- spinel ZnIn2O4 (space group Fd-3m): r2SCAN highest phonon frequency 596 cm-1, mean phonon frequency 320 cm-1, Debye temperature of the mean phonon frequency 615 K, widest phonon gap 30 cm-1, zero point energy 59.6 meV/atom, isochoric specific heat at 298 K 0.390 J/(g K)